Computed values

Within DFT (r2SCAN), L12 HfPt3 is found to have a nearest-neighbour bond length d(Hf–Pt) of 2.83 angstrom.

Within r2SCAN+rVV10, Cs2PbHg2Te4 [#12] is found to have a nearest-neighbour bond length d(Hg–Te) of 2.76 angstrom, a nearest-neighbour bond length d(Pb–Te) of 3.27 angstrom and a nearest-neighbour bond length d(Cs–Te) of 3.85 angstrom.

Y6SbTe2Se3 [#12] was studied in r2SCAN+rVV10, where its nearest-neighbour bond length d(Y–Se) equals 2.84 angstrom, its nearest-neighbour bond length d(Y–Sb) equals 3.04 angstrom and its nearest-neighbour bond length d(Y–Te) equals 3.11 angstrom.

nickelous sulfate [#11] was studied in r2SCAN+U+rVV10, where its nearest-neighbour bond length d(S–O) equals 1.47 angstrom and its nearest-neighbour bond length d(Ni–O) equals 2.09 angstrom.

CsSnBrCl2 [#140] was studied in r2SCAN+rVV10, where its nearest-neighbour bond length d(Sn–Cl) equals 2.78 angstrom, its nearest-neighbour bond length d(Sn–Br) equals 2.93 angstrom and its nearest-neighbour bond length d(Cs–Cl) equals 3.59 angstrom.

Within DFT (r2SCAN), Mg3TiPd4 [P4/mmm] is found to have a nearest-neighbour bond length d(Ti–Pd) of 2.68 angstrom and a nearest-neighbour bond length d(Mg–Pd) of 2.74 angstrom.

Within DFT (r2SCAN), La4RhAg2In [#166] is found to have a nearest-neighbour bond length d(La–Rh) of 2.86 angstrom, a nearest-neighbour bond length d(La–Ag) of 3.13 angstrom and a nearest-neighbour bond length d(La–In) of 3.43 angstrom.

Sr5Rh3 [#193] was studied in DFT (r2SCAN), where its nearest-neighbour bond length d(Sr–Rh) equals 3.04 angstrom.

Within DFT (r2SCAN), Zr3CoIr [#12] is found to have a d_NN(Co–Co) of 2.19 angstrom, a nearest-neighbour bond length d(Zr–Co) of 2.46 angstrom and a nearest-neighbour bond length d(Zr–Ir) of 2.67 angstrom.

Fr2CmO3 [#36] was studied in DFT (r2SCAN), where its minimum Cm–O interatomic distance equals 2.07 angstrom and its nearest-neighbour bond length d(Fr–O) equals 3.05 angstrom.

CeNiSn [#194] was studied in DFT (r2SCAN), where its nearest-neighbour bond length d(Ni–Sn) equals 2.61 angstrom and its nearest-neighbour bond length d(Ce–Ni) equals 3.23 angstrom.

Ca11AlP9 [#45] was studied in DFT (r2SCAN), where its d_NN(P–P) equals 2.25 angstrom, its nearest-neighbour bond length d(Al–P) equals 2.44 angstrom and its nearest-neighbour bond length d(Ca–P) equals 2.73 angstrom.

La2Pd3AuP4 [#115] was studied in DFT (r2SCAN), where its nearest-neighbour bond length d(Pd–P) equals 2.42 angstrom, its nearest-neighbour bond length d(Au–P) equals 2.57 angstrom and its nearest-neighbour bond length d(La–P) equals 3.20 angstrom.

Within r2SCAN+U, ZnNiPuO6 [#15] is found to have a nearest-neighbour bond length d(Ni–O) of 1.87 angstrom, a nearest-neighbour bond length d(Pu–O) of 1.94 angstrom and a nearest-neighbour bond length d(Zn–O) of 2.05 angstrom.

ErAl [#57] was studied in DFT (r2SCAN), where its d_NN(Al–Al) equals 2.71 angstrom and its nearest-neighbour bond length d(Er–Al) equals 3.02 angstrom.

Within DFT (r2SCAN), eta-Mo3Fe3N is found to have a nearest-neighbour bond length d(Mo–N) of 2.11 angstrom and a d_NN(Fe–Fe) of 2.41 angstrom.